Simulation summary

crystal  symmetry  system  theory  result
FeTaTe3  P21/m  spins ferromagnetic  HLE17  net magnetic moment μ 0.45 μB/atom
B5AlN4As2  R3  -  HSE06+BSE  reflectivity at 589 nm 22.45 %; refractive index at a wavelength of 589 nm 2.801
NbWFe2Co8  P-4m2  +0.75% biaxial strain in the (100) plane  GGA-PBEsol  net magnetic moment μ 0.99 μB/atom
W2VReS8  Imm2  -  GGA-PBEsol  calculated Eg (direct) 1.090 eV